crystal  symmetry  theory  remark  result
As1 Br6 Cs1 Li2  R-3  r2SCAN+SOC  -  hole effective mass mh* harmonically averaged over directions 2.680 m_0
Ba2RhTaO6  Fm-3m  r2SCAN  doubtful  hole effective mass mh* harmonically averaged over directions 2.106 m_0
Ca1 I1 Se1 Tl1  R3m  LDA  -  hole effective mass mh* harmonically averaged over directions 0.386 m_0; Voigt–Reuss–Hill shear modulus 14.10 GPa; Hill-averaged Young's modulus 36.47 GPa; C11 46.95 GPa; C12 20.20 GPa
Ge2 Pb1 S6  Fdd2  PBEsol  -  hole effective mass mh* harmonically averaged over directions 1.019 m_0
Br1 Ga1 I1  C2/m  HSE06+D3(BJ)  -  hole effective mass mh* harmonically averaged over directions 0.754 m_0; Voigt–Reuss–Hill shear modulus 7.08 GPa; Hill-averaged Young's modulus 17.85 GPa; frequency of the highest optical mode at Γ in the computed cell 305.3 cm-1; Voigt-Reuss-Hill Poisson ratio ν_VRH 0.260
Ba1 Ca2 O8 Sr1  C2/m  PBEsol  doubtful  hole effective mass mh* harmonically averaged over directions 2.083 m_0
As2 Cd1 K3 Rb1  R3m  r2SCAN+D3(BJ)-ATM  -  hole effective mass mh* harmonically averaged over directions 1.922 m_0
Ag1 Al1 In4 Te8  P-42m  r2SCAN  doubtful  hole effective mass mh* harmonically averaged over directions 0.810 m_0
Hg1 Mg3 S2 Se2  Pmm2  r2SCAN+D4  doubtful  hole effective mass mh* harmonically averaged over directions 0.796 m_0
O5 Sc2 Se1 Sr3  P4/mmm  LDA  doubtful  hole effective mass mh* harmonically averaged over directions 0.975 m_0
Be2Zn2TeS3  Cm  r2SCAN  -  hole effective mass mh* harmonically averaged over directions 0.372 m_0; frequency of the highest optical mode at Γ in the computed cell 548.3 cm-1; mixing energy relative to BeZnS2 and BeZnTe2 in the Cm structure 52.26 meV atom⁻¹
In2 Mg1 Se2 Te2  P1  LDA  -  hole effective mass mh* harmonically averaged over directions 0.220 m_0
Ca3 S2 Se1  Immm  r2SCAN+D3(BJ)  -  hole effective mass mh* harmonically averaged over directions 0.535 m_0
Ge1 S6 Sn2  R-3  r2SCAN+D3(BJ)  doubtful  hole effective mass mh* harmonically averaged over directions 1.460 m_0
F2 H1 Na3  P-3m1  LAK  doubtful  hole effective mass mh* harmonically averaged over directions 1.995 m_0
Mg2PbS3  P-3m1  SCAN+rVV10  -  hole effective mass mh* harmonically averaged over directions 0.411 m_0
Ga2 In2 S1 Se2 Te1  Cm  HSE06+D3(BJ)  -  hole effective mass mh* harmonically averaged over directions 0.280 m_0; Voigt–Reuss–Hill shear modulus 20.08 GPa; Hill-averaged Young's modulus 50.42 GPa; frequency of the highest optical mode at Γ in the computed cell 311.4 cm-1; mixing energy relative to In2Ga2Se3Te and In2Ga2S3Te in the Cm structure 9.904 meV atom⁻¹; Voigt-Reuss-Hill Poisson ratio ν_VRH 0.256
Ca3Mg2Cu2As4  P-3m1  HLE17  -  hole effective mass mh* harmonically averaged over directions 0.185 m_0
As1 O5 Ta1  P4/n  r2SCAN  doubtful: two programs disagree under PBEsol  hole effective mass mh* harmonically averaged over directions 2.918 m_0
Ga4BP5  I-4  PBEsol  -  hole effective mass mh* harmonically averaged over directions 0.240 m_0; Voigt–Reuss–Hill shear modulus 64.40 GPa; Hill-averaged Young's modulus 158.2 GPa; C11 169.9 GPa; C12 53.56 GPa
Hf1 S4 Sr2  Pbam  r2SCAN  -  hole effective mass mh* harmonically averaged over directions 0.643 m_0
Bi2 Ca1 O4  R-3m  vdW-DF3-opt2  -  hole effective mass mh* harmonically averaged over directions 1.603 m_0
CdB2TiO6  R-3  r2SCAN  -  hole effective mass mh* harmonically averaged over directions 1.121 m_0
Cd2 Hg1 Se4 Zn1  P3m1  r2SCAN  -  hole effective mass mh* harmonically averaged over directions 0.178 m_0
P1 S1 Y1 Zn1  R-3m  rVV10  -  hole effective mass mh* harmonically averaged over directions 0.362 m_0; Voigt–Reuss–Hill shear modulus 23.14 GPa; Hill-averaged Young's modulus 59.34 GPa; C11 117.1 GPa; C12 39.75 GPa
Au1 S2 Sc1  R-3m  LDA  -  hole effective mass mh* harmonically averaged over directions 0.369 m_0; Voigt–Reuss–Hill shear modulus 18.18 GPa; Hill-averaged Young's modulus 50.50 GPa; C11 83.96 GPa; C12 38.25 GPa
ZnTa2O6  P42/mnm  r2SCAN  -  hole effective mass mh* harmonically averaged over directions 1.888 m_0
Cd1 H5 K1 Na2  Immm  AM05  -  hole effective mass mh* harmonically averaged over directions 0.467 m_0
F6 Rb1 Rh1 Sr1  P312  HISS  doubtful  hole effective mass mh* harmonically averaged over directions 8.752 m_0
Ba3 O6 Pd2 Ra1  C2  r2SCAN+rVV10  doubtful: the gap is so narrow that the bands may be inverted  hole effective mass mh* harmonically averaged over directions 1.774 m_0
Na6 O1 Se2  P-3m1  r2SCAN  -  hole effective mass mh* harmonically averaged over directions 0.774 m_0
Be1 Cd1 Te4 Zn2  P-42m  GLLB-SC  -  hole effective mass mh* harmonically averaged over directions 0.274 m_0